- underdense amorphous InGaZnO4 of density 5.53 g/cm³, O atom (bonded to 2 In and 1 Zn; 3.20 Å from the defect) at an O vacancy (charge +2; the missing O was bonded to 3 In and 1 Ga; nearest metals Ga at 2.1 Å, In at 2.3 Å, In at 2.6 Å, In at 2.6 Å and Ga at 3.3 Å): LAK on r²SCAN geometries (remark: such values missed their lab check; a learned potential made the glass; includes a lasting rearrangement of the glass) quadrupole coupling C_Q of ¹⁷O 4.47 MHz